First-principles data

At the r2SCAN ΔSCF level, an O atom (neighbours Ga at 1.82 Å (which has 4 O), Ga at 1.92 Å (4 O), Zn at 2.08 Å (4 O), Zn at 2.30 Å (3 O); 2.85 Å from the defect) at interstitial H (charge -1; as H on metal; nearest metals Zn at 1.6 Å, Zn at 2.7 Å, Zn at 2.8 Å, Zn at 3.0 Å and Zn at 3.2 Å) in amorphous oxide of Ga and Zn in the atomic ratio 1:5 (remark: not checked against measurements; a learned potential made the glass; usually not the lowest form at this charge; includes a lasting rearrangement of the glass; without the cell's charged background, about 0.2 eV higher per unit of positive charge) shows a ΔBE(O 1s) relative to the O mean in the defect-free film of 0.73 eV.
At the r2SCAN ΔSCF level, an O atom (neighbours Ga at 1.83 Å (which has 4 O), Ga at 1.93 Å (5 O), Zn at 1.95 Å (4 O)) in amorphous InGaZnO4 (cooled at 270 K/ps) (defect-free, quenched sample 4) (remark: not checked against measurements; a learned potential made the glass) shows a ΔBE(O 1s) relative to the O mean in the defect-free film of 0.48 eV.